| Formula | Space group | experimental value | Theory | Remark | Result |
|---|---|---|---|---|---|
| Sn(101) [I4_1/amd] grown on PtTe2(0001) [P-3m1], lattice match 2 | - | - | r2SCAN+rVV10 | - | interfacial work of separation 0.630 J m-2; smallest cross-interface atomic separation 2.98 Å; contact potential difference V_CPD -0.102 eV |
| MoO3(100) [Pnma] grown on AlP(110) [F-43m] | - | - | r2SCAN+rVV10 | - | interfacial work of separation 0.997 J m-2; smallest cross-interface atomic separation 1.67 Å; interfacial dipole energy 1.21 eV |
| LiZnP(110) [F-43m] grown on Si(110) [Fd-3m] | - | - | r2SCAN+rVV10 | - | interfacial work of separation 2.27 J m-2; smallest cross-interface atomic separation 2.31 Å; interfacial dipole energy -1.24 eV |
| GaPO4 | No. 20 | - | r2SCAN | - | modulus of elasticity in shear 25 GPa; Young's modulus 53 GPa |
| InAs(110) [F-43m] on a Rb2TeCl6(110) [Fm-3m] substrate | - | - | r2SCAN+rVV10 with HSE06 band edges | - | Ev(InAs) - Ev(Rb2TeCl6) 2.25 eV; Ec(InAs) - Ec(Rb2TeCl6) -0.531 eV |
| NiAl(110) coating on Mo2C(111) | - | - | r2SCAN+rVV10 | - | interfacial work of separation 2.85 J m-2; metal–substrate work of adhesion Wa (not exceeding 2σ_metal) 2.85 J m-2; wetting angle θ 64.8 °; interfacial spacing d 1.80 Å |
| chalcopyrite GaAlAs2 | No. 122 | - | HSE06 | - | Nv*K* for holes (HSE06) 2.0; minimum effective mass of holes over all directions at the HSE06 level 0.46 mₑ; largest eigenvalue of the HSE06 hole effective mass tensor 0.46 mₑ; smallest HSE06-calculated vertical energy distance from the hole band to the next band near the VB edge 0.00 eV; assured hole complexity factor calculated with the HSE06 hybrid functional 2.0; assured DOS mass md* for holes from HSE06 0.73 mₑ |
| TiSi/GaP(001) | - | - | r2SCAN | - | interfacial energy σ 0.674 J m-2 |
| InPS4(100) [I-4] on a SiO2(10-10) [P3_221] substrate | - | - | r2SCAN+rVV10 with HSE06 band edges | - | Ev(InPS4) - Ev(SiO2) 2.34 eV; Ec(InPS4) - Ec(SiO2) -2.06 eV |
| PtSi(011) [Pnma] grown on BaZnO2(0001) [P3_121], lattice match 2 | - | - | r2SCAN+rVV10 | - | smallest cross-interface atomic separation 1.64 Å; interfacial dipole energy 2.39 eV |
| PbSe(100) [Fm-3m] on a BaSiF6(10-10) [R-3m] substrate | - | - | r2SCAN+rVV10 with HSE06 band edges | - | Ev(PbSe) - Ev(BaSiF6) 5.92 eV; Ec(PbSe) - Ec(BaSiF6) -4.08 eV |
| a-ZrO2 with a Sc3Hf overlayer | - | - | r2SCAN | a learned potential made the glass | vacuum WF of the gate electrode with the dielectric removed 3.14 eV; unrelaxed interfacial separation energy per unit area 4.53 J m-2 |
| Si/Si0.71875Ge0.28125 on Si0.4375Ge0.5625(110) | - | - | HSE06 + SOC | - | Ec(Si0.71875Ge0.28125) - Ec(Si) 0.164 eV; Ev(Si) - Ev(Si0.71875Ge0.28125) -0.144 eV; theoretical Eg(Si) 0.955 eV; theoretical Eg(Si0.71875Ge0.28125) 0.976 eV |
| Sc4Al2O | No. 139 | - | r2SCAN | - | magnetization M 0.00 μB/atom |
| tetragonal TlInSe2 | - | smallest direct gap = 1.36 eV (TlSe type, single crystal, forbidden direct transition, extrapolated to zero pressure, optical absorption), band gap = 1.21 eV (single crystal, indirect) | HSE06 | - | theoretical direct gap Eg^dir 1.21 eV; theoretical band gap including spin-orbit coupling 1.00 eV |
| CoCr2O4(100) [Fd-3m] on a CaHI(001) [P4/nmm] substrate | - | - | r2SCAN+rVV10 with HSE06 band edges | - | Ev(CoCr2O4) - Ev(CaHI) -0.400 eV; Ec(CoCr2O4) - Ec(CaHI) -0.461 eV |
| R-3 CaSnO3(01-12) on Pmc21 AlInN2(100) [wurtzite (11-20)], fit 2 | - | - | r2SCAN+rVV10 with HSE06 band edges | - | Ev(CaSnO3) - Ev(AlInN2) -1.93 eV; Ec(CaSnO3) - Ec(AlInN2) 0.362 eV |
| C(110) [Fd-3m] grown on DyNiSb(110) [F-43m] | - | - | r2SCAN+rVV10 | - | smallest cross-interface atomic separation 2.09 Å |
| MoC(10-10) [P-6m2] grown on La2O3(01-11) [P-3m1], lattice match 3 | - | - | r2SCAN+rVV10 | - | smallest cross-interface atomic separation 1.35 Å; interfacial dipole energy 1.94 eV |
| W(110) [Im-3m] grown on Sr2PdO3(001) [Immm], lattice match 2 | - | - | r2SCAN+rVV10 | - | smallest cross-interface atomic separation 1.86 Å; interfacial dipole energy 2.20 eV |
| Al(100) [Fm-3m] on a BiOBr(001) [P4/nmm] substrate | - | - | r2SCAN+rVV10 with HSE06 band edges | this method failed a lab check: a barrier's change between two metals on one substrate | n-type Schottky barrier height -0.312 eV; p-type Schottky barrier height 3.11 eV |
| Cd(0001) coating on Zr-terminated Zr2SnC(0001) | - | - | r2SCAN+rVV10 | - | interfacial work of separation 2.47 J m-2; metal–substrate work of adhesion Wa (not exceeding 2σ_metal) 0.919 J m-2; wetting angle θ 0 °; interfacial spacing d 2.53 Å |
| R-3c AlF3(01-12) on Fm-3m ZrO2(110) | - | - | r2SCAN+rVV10 with HSE06 band edges | - | Ev(AlF3) - Ev(ZrO2) -7.62 eV; Ec(AlF3) - Ec(ZrO2) -1.87 eV |
| BP(111)A [F-43m] grown on InGaN2(010) [Pmc2_1] [wurtzite (10-10)], lattice match 2 | - | - | r2SCAN+rVV10 | - | interfacial work of separation 3.23 J m-2; smallest cross-interface atomic separation 1.54 Å; interfacial dipole energy 0.387 eV |